DFT results

[PBEsol ΔSCF on r2SCAN+rVV10 geometries] bare Ir(111), Si atom (in C4H13NSi2; bonded to N and 2 C, and to Ir of the surface; one of 2 alike) of reacted SiMe3(NHSiMe3) (split into C4H13NSi2 (on Ir) and 2 × CH3 (on Ir)), coverage 0.98 per nm² (remark: not checked against measurements; other products may be lower): core-level Si 2p3/2 binding-energy shift (relative to Si bonded to N and 3 C in gaseous SiMe3(NHSiMe3), after adding the adsorbate-free surface's work function) = 0.07 eV
[HSE06 ΔSCF on r2SCAN+rVV10 geometries] α-cristobalite SiO2(101) slab with single (Q3) silanols at a coverage of 4.9 nm⁻², Si atom (in C2H7NSi; bonded to H and N, and to O of the surface) of the adsorbed product of the step O-SiH(NMe2)2* + H → O-SiH(NMe2)* + HNMe2 (earlier: SiH(NMe2)3 binds at O-H and loses NMe2 as HNMe2), coverage 0.61 per nm² (remark: not checked against measurements; the product may have lower forms): core-level Si 2p3/2 binding-energy shift (relative to Si bonded to H and 3 N in gaseous SiH(NMe2)3) = 1.57 eV
[HSE06 ΔSCF on r2SCAN+rVV10 geometries] clean (0001)-oriented α-Al2O3 surface, Si atom (in SiH3; bonded to 3 H, and to O of the surface) of reacted SiH3Cl (split into SiH3 (on O) and Cl (on Al)), coverage 0.73 per nm² (remark: not checked against measurements; other products may be lower): ΔBE(Si 2p3/2) vs. Si bonded to 3 H and Cl in SiH3Cl(g) = -1.60 eV
[r2SCAN ΔSCF on r2SCAN+rVV10 geometries] bare NiAl(110), Si atom (bonded to 2 Ni and Al of the surface) of reacted SiI4 (split into Si (on Al and Ni) and 4 × I (on Al and Ni)), coverage 1.08 per nm² (remark: not checked against measurements; other products may be lower): Si 2p3/2 CLS relative to Si coordinated to 4 I in an isolated SiI4 molecule, with the pre-adsorption surface work function added = -5.39 eV, Si 2p3/2 BE shift due to initial-state effects, relative to Si with bonds to 4 I in SiI4 vapor, with the adsorbate-free surface's WF added = -2.57 eV, screening contribution to the Si 2p3/2 binding energy shift with respect to Si bound to 4 I in gaseous SiI4, with the work function of the adsorbate-free surface added = -2.82 eV
[r2SCAN ΔSCF on r2SCAN+rVV10 geometries] (-111)-oriented monoclinic HfO2 after surface hydroxylation (2.3 × 10¹⁴ terminal and 2.3 × 10¹⁴ bridging OH groups/cm²), Si atom (in C8H11O2Si; bonded to 2 O and C, and to 2 O of the surface) of the adsorbed product of the step O-H* + SiPh(OMe)3 → O-SiPh(OMe)2* + MeOH, coverage 0.76 per nm² (remark: not checked against measurements; the product may have lower forms): core-level Si 2p3/2 binding-energy shift (relative to Si bonded to 3 O and C in gaseous SiPh(OMe)3) = -0.38 eV, initial-state part of the Si 2p3/2 shift (relative to Si bonded to 3 O and C in gaseous SiPh(OMe)3) = 1.00 eV, final-state (screening) part of the Si 2p3/2 shift (relative to Si bonded to 3 O and C in gaseous SiPh(OMe)3) = -1.38 eV
[r2SCAN ΔSCF on r2SCAN+rVV10 geometries] clean C54-TiSi2(001) slab, Si atom (bonded to 4 Cl) of intact adsorbed SiCl4, coverage 0.64 per nm² (remark: not checked against measurements; the thin slab distorts; the surface is metastable, as it has a lower form; at best metastable, as a reacted form is lower): Si 2p3/2 CLS relative to Si coordinated to 4 Cl in an isolated SiCl4 molecule, with the pre-adsorption surface work function added = -2.93 eV, Si 2p3/2 BE shift due to initial-state effects, relative to Si with bonds to 4 Cl in SiCl4 vapor, with the adsorbate-free surface's WF added = 0.78 eV, screening contribution to the Si 2p3/2 binding energy shift with respect to Si bound to 4 Cl in gaseous SiCl4, with the work function of the adsorbate-free surface added = -3.71 eV
[PBEsol ΔSCF on r2SCAN+rVV10 geometries] bare NiSi(010), in the setting Pnma, whose b is the shortest axis, Si atom (in C3H9Si; bonded to 3 C, and to Si of the surface) of reacted SiMe3Cl (split into C3H9Si (on Si) and Cl (on Si)), coverage 0.89 per nm² (remark: not checked against measurements; the thin slab distorts; the surface is metastable, as it has a lower form; other products may be lower): binding-energy shift ΔEB of the Si 2p3/2 level from that of Si bound to 3 C and Cl in gaseous (CH3)3SiCl after addition of the adsorbate-free surface's work function φ = -2.67 eV
[PBEsol ΔSCF on r2SCAN+rVV10 geometries] bare a-InGaZnO4 surface, Si atom (bonded to 4 F, and to 2 O of the surface) of intact adsorbed SiF4, coverage 0.86 per nm² (remark: not checked against measurements; one small patch, and a learned potential made the glass): Si 2p3/2 XPS peak shift in binding energy, referenced to Si with 4 bonded F neighbours in SiF4 vapour = -2.66 eV
[PBEsol ΔSCF on r2SCAN+rVV10 geometries] clean RuAl(110) surface, Si atom (in CH3Si; bonded to C, and to 2 Ru and Al of the surface) of reacted SiMeCl3 (split into CH3Si (on Al and Ru) and 3 × Cl (on Al and Ru)), coverage 1.00 per nm² (remark: not checked against measurements; other products may be lower): core-level Si 2p3/2 binding-energy shift (relative to Si bonded to C and 3 Cl in gaseous SiMeCl3, after adding the adsorbate-free surface's work function) = -4.61 eV
[RPBE ΔSCF on r2SCAN+rVV10 geometries] bare (0001)-oriented ruthenium surface, Si atom (bonded to 3 Ru of the surface) of intact adsorbed SiH3, coverage 0.99 per nm² (remark: not checked against measurements; at best metastable, as a reacted form is lower): Si 2p3/2 CLS relative to Si coordinated to 4 H in an isolated SiH4 molecule, with the pre-adsorption surface work function added = -3.06 eV
[r2SCAN ΔSCF on r2SCAN+rVV10 geometries] bare (110)-oriented tungsten surface, Si atom (in C3H9Si; bonded to 3 C, and to 3 W of the surface) of reacted SiHMe3 (split into C3H9Si (on W) and H (on W)), coverage 0.88 per nm² (remark: not checked against measurements; other products may be lower): core-level Si 2p3/2 binding-energy shift (relative to Si bonded to H and 3 C in gaseous SiHMe3, after adding the adsorbate-free surface's work function) = -1.20 eV, initial-state part of the Si 2p3/2 shift (relative to Si bonded to H and 3 C in gaseous SiHMe3, after adding the adsorbate-free surface's work function) = 1.66 eV, final-state (screening) part of the Si 2p3/2 shift (relative to Si bonded to H and 3 C in gaseous SiHMe3, after adding the adsorbate-free surface's work function) = -2.86 eV
[r2SCAN ΔSCF on r2SCAN+rVV10 geometries] 2×1-reconstructed Si(100) slab with both atoms of every dimer singly F-terminated, Si atom (in C3H9Si; bonded to 3 C, and to F of the surface) of reacted SiHMe3 (split into C3H9FSi (with F from the slab, with no bond to the surface) and H (on Si)), coverage 0.85 per nm² (remark: not checked against measurements; other products may be lower): core-level Si 2p3/2 binding-energy shift (relative to Si bonded to H and 3 C in gaseous SiHMe3) = 1.12 eV, initial-state part of the Si 2p3/2 shift (relative to Si bonded to H and 3 C in gaseous SiHMe3) = 1.99 eV, final-state (screening) part of the Si 2p3/2 shift (relative to Si bonded to H and 3 C in gaseous SiHMe3) = -0.87 eV